Computed values

In3NP2 (P3m1, No. 156), neutral In vacancy (site 4 of 6), 36 atoms per supercell by r2SCAN → mean outward relaxation of the nearest neighbours around the defect -0.347 Å, largest displacement magnitude among host-lattice atoms 0.364 Å